First-principles data

rocksalt MgSe (No. 225), (001) in-plane biaxial strain of -3% | PET-OMAD-S (machine-learned potential) | strain-induced change in total energy 18.08 meV atom⁻¹ | mean in-plane stress (negative in compression) -5.146 GPa